Compound & Case & Method & Remark & Potential energy U, with U = 0 for the slab at rest and the projectile infinitely far away [eV] \\
\hline
bare Pt(111) & one impact of a neutral 4 eV Xe atom, incident at 45° from the normal, on a line that passes 1.84 Å from Pt at the top and 1.91 Å from Pt at the top, slab at 0 K, at the moment of the greatest force on the projectile & PBEsol on r2SCAN geometries & not checked against measurements; one trajectory, not a mean & 0.96 \\